Computed values

When the recoil ejection of Br from the surface of reconstructed clean monoclinic HfO$_{2}$(001) after O → 2 Br replacement at a density of 0.9 per nm² (kick along the outward normal to the Br atom, which has 1 Br-Hf bond to the surface and is outermost, 1.06 nm² cell at 0 K, one trajectory after a recoil of 6.005 eV) is calculated with r2SCAN molecular dynamics (remark: the fragment may still share charge with the slab where its flight was stopped), the gain in potential energy (at 138.26 fs) is 4.57 eV. When hexafluoroacetylacetone (enol) adsorbed on a free monolayer of WSe2 (coverage 0.66 per nm², intact) is calculated with HSE06-D3//r2SCAN+rVV10 (remark: not checked against measurements), the adsorption energy (negative if bound) is -0.68 eV. When the band of the O-H stretch of OH bonded to Hf and Si (one mode per cell) at the reacting site before the step O-Hf(OMe)3* + H2S → O-Hf(OMe)2(SH)* + MeOH (earlier: Hf(OMe)4 monomer binds at O-H and loses OMe as MeOH) on alpha-cristobalite SiO$_{2}$ (101) surface carrying 4.9 × 10¹⁴ single silanols/cm² (1.6 nm² cell) is calculated with r2SCAN+rVV10, the mean length of the stretching bonds is 0.969 Å and the Cartesian force constant between the bond's two atoms (along the bond) is 46.0 eV/Å². When an Al atom (in C4H13AlN; bonded to 2 H and N, and to 2 O of the surface) of the adsorbed product of the step O-H* + AlH3(NEtMe2) → O-AlH2(NEtMe2)* + H2 on surface-hydroxylated (0001) α-Al$_{2}$O$_{3}$ (areal density of bridging OH = 15.3 nm⁻²) (coverage 0.73 per nm²) is calculated with PBEsol ΔSCF on r2SCAN+rVV10 geometries (remark: its lab check passed, but had no case like this; its calibration, in a metal, may not carry over; the product may have lower forms), the core-level Al 2p3/2 binding energy (from the vacuum level of the adsorbate-free surface, calibrated to one measured line) is 77.20 eV. We ran ωB97X-D3(BJ) on an intermediate of the gas-phase ligand exchange Nb(CH3O)5 + SiH3N(CH3)2 → Nb(N(CH3)2)(CH3O)4 + SiH3OCH3 (singlet, with both the old and the new bonds) and found that its Si-O distance (bond that the reaction forms) is 1.94 Å and its Si-O Mayer bond order (bond that the reaction forms) is 0.48. When the band of the Mo-Cl stretch of Cl bonded to Mo (mixed with the skeletal bend at Mo bonded to Cl and three O; one mode per cell) at the reacting site before the step O-H* + O-MoO2Cl* → (O)2MoO2* + HCl (earlier: MoO2Cl2 binds at O-H and loses Cl as HCl) on 2×1-reconstructed (100) face of silicon with each row consisting of identically oriented OH–Si–Si–H dimers (1.2 nm² cell) is calculated with rev-vdW-DF2, the mean length of the stretching bonds is 2.263 Å. When O$_{3}$ on Ir(111) in the presence of preadsorbed EtCp (1.2 ligands/nm²) (1.61 nm² cell) is calculated with RPBE//rev-vdW-DF2 (remark: the same calculation in rev-vdW-DF2 missed its lab check on clean surfaces; an adsorbed state may be short-lived; it may split as it lands), the adsorption energy (negative if bound) is -1.92 eV. When Ca at a Σ3(110) twist GB in bcc Mo (substituting on the most compressed Mo site, one solute atom per 0.84 nm²) is calculated with r²SCAN (remark: this method missed its lab check), the segregation energy from a substitutional site in bulk Mo (negative if bound) is 0.23 eV. We ran r2SCAN+rVV10//rev-vdW-DF2 on SiH$_{3}$SiHSiH$_{3}$ on EtCp-covered Ni/Si-terminated NiSi(111) (1.9 EtCp per nm²) (1.54 nm² cell) (remark: the same calculation in rev-vdW-DF2 missed its lab check on clean surfaces) and found that its formation energy (against SiH4(g) and H2(g)) is -1.20 eV. We ran B2GP-PLYP-D3(BJ)//ωB97X-D3(BJ) on the gas-phase dissociative ionization e⁻ + Mo(CO)5(thf) → Mo(CO)5⁺ + THF + 2 e⁻ (thf: tetrahydrofuran) (remark: not checked against measurements) and found that its thermochemical threshold energy at 0 K is 9.66 eV. We ran rev-vdW-DF2 on an ordered monolayer of the thiol C18H38S (R-SH → RS* + ½ H2, R = octadecyl) on clean NiAl(110) (3.46 molecules per nm², 2 per cell) and found that its number of gauche bonds in the tails is 0 per cell, its mean number of bonds to the surface is 2.5 per molecule, its mean bond length from the molecule's S to the surface's Ni is 2.28 Å and its mean bond length from the molecule's S to the surface's Al is 2.42 Å. We ran HSE on a vacancy of In next to interstitial F in bixbyite In2O3 [Ia-3] (on the In site with 6 O neighbours at a mean 2.19 Å, net spin 2 μB at charge 0 and 1 μB at charge -1) (remark: the same atoms are lower as another defect; one charge is never the lowest (negative U); from an extrapolated curve; such values missed their lab check) and found that its relaxation energy (charge -1, from the geometry of charge 0) is 1.63 eV and its Huang Rhys factor (charge -1, from the geometry of charge 0) is 45. We ran HSE on C on N's site beside a vacancy of N in free-standing monolayer h-BN (remark: the conduction band edge is a weakly bound state; such values missed their lab check) and found that its transition level below conduction band (+1/0) is 5.10 eV and its transition level below conduction band (0/-1) is 0.85 eV. We ran RPBE//r2SCAN+rVV10 on the removal of one surface atom as GeCl4(g) on initially bare Si$_{0.5}$Ge$_{0.5}$(100)-p(2×2) with buckled dimers after adsorption of 9.8 Cl per nm² (1.23 nm² cell) (remark: not checked against measurements; a rebuilt layer, which a real surface needn't reach; an upper bound; one random arrangement of the alloy) and found that its removal energy (at the easiest site found, with any ligands taken from the surface) is 1.29 eV. When the reaction Fe* + BCl3(g) → [1 B in Fe's place]* + FeCl3(g) at a top Fe atom (originally bonded to 5 O) on bare α-Fe2O3(01-12) (1.35 nm² cell) is calculated with HSE06-D3(BJ)//r2SCAN+rVV10 (remark: not checked against measurements), the reaction energy of the conversion is -0.37 eV. When the etch step (*N)2(*NH)SiF + HF(g) → (*N)2SiF2···*NH2 (HF adding across the Si-N back bond (to *NH); biaxially strained by -2%) on β-Si$_{3}$N$_{4}$(0001) (NH$_{2}$: 6.0 nm⁻², NH: 6.0 nm⁻²) (1.44 nm² cell) is calculated with r2SCAN+rVV10, the zero-point correction to the activation barrier (from the adsorbed state) is 0.04 eV and the zero-point correction to the adsorption energy before reaction is 0.05 eV. When Y–O bond cleavage in YCl$_{2}$(H$_{2}$O)-OY(OH)$_{2}$(H$_{2}$O) (a cluster model of Y$_{2}$O$_{3}$) by OH⁻ in aqueous solution (3 further explicit waters, etchant at 1 mol/L, hydrolysis) is calculated with PBE0-D3(BJ)/SMD//B3LYP-D4 (remark: this method missed its lab check; includes the metal's uptake of water; the metal may hold too few waters; forms with a further bridge, which can be much lower, were left out), the Gibbs energy of the reactant complex relative to the separated reactants (25 °C) is -97.1 kJ/mol, the Gibbs energy of the transition state relative to the separated reactants (Y-O breaks, 25 °C) is -46.1 kJ/mol and the Gibbs energy of the product complex relative to the separated reactants (25 °C) is -71.4 kJ/mol. We ran r2SCAN+rVV10 on an N atom (bonded to 2 C and Zr, and to Ti of the surface; one of 3 alike) of intact adsorbed ZrCp(NMe2)3 on pristine (001) facet of C54-type TiSi$_{2}$ (coverage 0.64 per nm²) (remark: the thin slab distorts; the surface is metastable, as it has a lower form; at best metastable, as a reacted form is lower) and found that its bond length N-C is 1.48 Å, its bond length N-Zr is 2.33 Å, its bond length N-Ti (to the surface) is 2.22 Å and its height above the adsorbate-free surface's top heavy atom is 2.3 Å. When an arsenic interstitial in ordered Ga$_{0.25}$Al$_{0.75}$P [P$\bar{4}$3m] (an ordered alloy) is calculated with DD-RSH-CAM (remark: a charge may not be stable; a lower state may be missing; the guest may have taken a host atom's site; this method missed its lab check), the transition level above valence band (+4/+1) is 0.20 eV and the transition level below conduction band (+4/+1) is 2.26 eV. When P42/nmc tetragonal HfO$_{2}$ containing 3.12% scandium and 3.12% phosphorus on the metal sites (stress-free, one quasi-random Hf30ScPO64 cell) is calculated with HSE (remark: not checked against measurements; the tetragonal cell is distorted, and is tetragonal only on average), the shortest edge of the pseudocubic cell is 5.062 Å, the middle edge of the pseudocubic cell is 5.066 Å and the longest edge of the pseudocubic cell is 5.187 Å. We ran r2SCAN+rVV10 on a free-standing (-111) film of 6 cation layers cut from monoclinic (P21/c) ZrO2 (bare, doped with 1 Be for Zr and 1 O vacancy per 44 Å² cell, dopants in the second cation layer) (remark: not checked against measurements; includes a lasting rearrangement of the host; includes a move of the O vacancy to the surface; the k-mesh can miss a band edge) and found that its ionisation energy (face near the dopants) is 6.57 eV, its ionisation energy (far face) is 6.83 eV, its electron affinity (face near the dopants) is 2.66 eV, its electron affinity (far face) is 2.92 eV and its computed band gap (counting any surface states) is 3.9 eV. When a Ga atom (neighbours O at 1.80, 1.88 and 1.91 Å; H at 1.74 Å; nearest metal In at 3.21 Å; 1.74 Å from the defect) at an O vacancy holding two H (charge +2; as one H on metal and a hydroxyl; the missing O was bonded to 2 In and 1 Ga; nearest metals Ga at 1.9 Å, In at 2.2 Å, In at 2.2 Å, In at 3.4 Å and In at 3.7 Å) in amorphous indium gallium oxide with an atomic In:Ga ratio of 2:1 is calculated with LAK on r2SCAN geometries (remark: such values missed their lab check; a learned potential made the glass), the quadrupole coupling C_Q of ⁷¹Ga is -22.6 MHz and the field-gradient asymmetry η is 0.71. We ran binary-encounter-Bethe (BEB) theory on G0W0 levels//ωB97X-D3(BJ) on gaseous iBu (name: isobutyl radical) (remark: not checked against measurements) and found that its total electron-impact ionization cross section at 70 eV is 11.9 Å², its total electron-impact ionization cross section at 100 eV is 11.5 Å², its total electron-impact ionization cross section at 200 eV is 8.98 Å², its total electron-impact ionization cross section at 500 eV is 5.21 Å² and its total electron-impact ionization cross section at 1000 eV is 3.14 Å². We ran r²SCAN on a metal with a share of the trapped electrons at an O vacancy (charge 0) in amorphous multicomponent oxide with In, Ga and Zn cations in a mole ratio of 1:2:1 (remark: such values missed their lab check, which had only other elements; a learned potential made the glass; some sites include a lasting rearrangement of the glass) and found that its size of the quadrupole coupling C_Q of ¹¹⁵In (mean over 17 sites where that is In) is 285 MHz, its size of the quadrupole coupling C_Q of ¹¹⁵In (lowest of 17 sites where that is In) is 88 MHz, its size of the quadrupole coupling C_Q of ¹¹⁵In (highest of 17 sites where that is In) is 396 MHz, its scatter (1σ) of the size of the quadrupole coupling C_Q of ¹¹⁵In (over 17 sites where that is In) is 85 MHz, its size of the quadrupole coupling C_Q of ¹¹⁵In (mean over the 3 sites where it's bonded to 3 O) is 369 MHz and its size of the quadrupole coupling C_Q of ¹¹⁵In (mean over the 10 sites where it's bonded to 4 O) is 303 MHz. We ran r2SCAN on r2SCAN+rVV10 geometries on an N atom (bonded to 2 C and Hf, and to Ta of the surface; N-C 1.47 Å, N-Hf 2.12 Å, N-surface Ta 2.35 Å) of intact adsorbed Hf(NMe2)4 on bare cubic TaN(100), distorted (coverage 0.65 per nm²) (remark: the thin slab distorts; the surface is metastable, as it has a lower form) and found that its Bader charge of N (ground state) is -1.31 e. We ran r2SCAN + one-dimensional multiphonon theory with HSE06 coupling on a fluorine dopant on an oxygen site in ordered Hf$_{0.5}$Zr$_{0.5}$O$_{2}$ [Pc] (on the O site with 1 Hf + 2 Zr neighbours at a mean 2.11 Å, net spin 0 μB at charge +1 and 1 μB at charge 0, in a metastable form at charge +1) (remark: from an extrapolated curve; such values missed their lab check badly, and real capture can be far faster) and found that its direct multiphonon capture cross-section at 300 K (electron capture at charge +1) is 3e-15 cm². When a T-phase (P4mm) PbZr$_{0.5}$Ti$_{0.5}$O$_{3}$ (001) layer between two grounded V (001) contacts (16 cation planes thick, ending in (Zr,Ti)O2 below and PbO above, ordered alloy, bcc V strained to fit the film, single domain, polarized away from the top interface) is calculated with RPBE on r2SCAN+rVV10 geometries (remark: the same calculation in HSE06 missed its lab check; the electrode is strained by up to 5.3%; an interface reacted; carriers spilled into the film in r2SCAN+rVV10, so barriers and fields reflect a pinned band edge, not the interface), the electron barrier (interface that the polarization points away from) is 1.05 eV, the electron barrier (interface that the polarization points toward) is -0.32 eV, the hole barrier (interface that the polarization points away from) is 1.46 eV and the hole barrier (interface that the polarization points toward) is 2.83 eV. We ran r2SCAN ΔSCF on a pair made of a carbon dopant on an arsenic site and a vacancy on the arsenic sublattice in AlAs (charge 0, atom: C with 4 Al at 1.95 to 2.04 Å, part of the defect) (remark: such values missed their lab check; one k-point can split like atoms by about 0.3 eV) and found that its core-level C 1s binding-energy shift (relative to C on As's site at charge -1) is 0.46 eV, its initial-state part of the C 1s shift (relative to C on As's site at charge -1) is 0.46 eV and its final-state (screening) part of the C 1s shift (relative to C on As's site at charge -1) is 0.00 eV. We ran transition-state theory on r2SCAN+rVV10 with RPBE's prefactor on a single Pd adatom at an A step (with a square microfacet) of Co(0001) (remark: this method missed its lab check on barriers) and found that its rate per path of hopping along the step's foot (25 °C) is 420000 s⁻¹, its rate per path of hopping along the step's foot (100 °C) is 9.9e+06 s⁻¹, its rate per path of hopping along the step's foot (250 °C) is 3.6e+08 s⁻¹ and its rate per path of hopping along the step's foot (400 °C) is 2.6e+09 s⁻¹. We ran LAK ΔSCF on r2SCAN geometries on a Zn atom (with a share of the trapped electrons; neighbours O at 1.98, 2.02 and 2.09 Å; nearest metal Ga at 2.37 Å; 3.27 Å from the defect) at interstitial H (charge -1; as a hydroxyl; nearest metals Ga at 2.4 Å, Ga at 2.4 Å, Ga at 2.6 Å, Ga at 2.9 Å and Ga at 3.0 Å) in amorphous Ga-Zn oxide (Ga:Zn = 2:1) (remark: not checked against measurements; a learned potential made the glass; metals trap two of the electrons; includes a lasting rearrangement of the glass; without the cell's charged background, about 0.2 eV higher per unit of positive charge) and found that its core-level Zn 2p binding-energy shift (relative to its element's mean in the defect-free film) is -0.27 eV. When a manganese interstitial in macedonite (PbTiO$_{3}$) (in the growth that favours it most, with chemical potentials relative to the elements of -1.57 eV for Mn) is calculated with r2SCAN with HSE06 band edges (remark: a lower state may be missing; the defect may not keep this charge in a larger cell; not checked against measurements), the formation energy with Fermi level at valence band top (charge +4) is -2.95 eV. When a pair made of a gallium dopant on an aluminum site and the nitrogen self-interstitial in AlN (charge +1, Cs symmetry, atom: the defect's N, with 1 N, 1 Al and 1 Ga as neighbours) is calculated with r²SCAN, the on-site force constant (stiffest axis, with all other atoms held) is 64.4 eV/Å², the on-site force constant (middle axis, with all other atoms held) is 19.0 eV/Å² and the on-site force constant (softest axis, with all other atoms held) is 3.42 eV/Å².